Computed values

The (010) surface of LuBiO4 (space group C2/c) (16.4 Å film) was studied in SevenNet-l3i5 (machine-learned potential), where its surface energy per unit area equals 1.20 J/m^2.
IrTa<sub>4</sub> (space group I4/m) was studied in vdW-DF2, where its average DOS within approximately ±0.2 eV of the Fermi level equals 0.602 states/eV per atom.
Al<sub>3</sub>Mn<sub>4</sub>Zn (space group Im-3m) was studied in PBEsol, where its atomic volume equals 12.4 A^3/atom.
Within r2SCAN, neutral v<sub>N</sub> in CNSiTi<sub>3</sub> (space group P-3m1) (48-atom cell) is found to have a mean radial displacement of the defect's first coordination shell (positive outward) of 0.050 Å and a largest atomic shift in the host crystal of 0.068 Å.
Ti<sub>W</sub> (next to 6 V and 2 W) in V<sub>3</sub>W<sub>5</sub> (space group Im-3m) (1 in 20) was studied in PBEsol, where its substitutional energy equals 0.22 eV.
Within HSEsol, a (11-20)-oriented F<sub>2</sub>TlV surface (space group R-3m) (4.9 Å film) is found to have a maximum atom-resolved spin moment of 2.420 μ_B.
a (100)-oriented CdS<sub>4</sub>SeZn<sub>4</sub> surface (space group I-4m2) (3.9 Å film) was studied in PBEsol, where its conduction band minimum below the vacuum level equals 3.48 eV.
W substituting for Cd in wurtzite CdSe (space group P63mc) (1 in 18) was studied in HSE06 (remark: doubtful), where its total magnetic moment per cell equals 2 μ_B and its maximum atom-resolved spin moment equals 1.530 μ_B.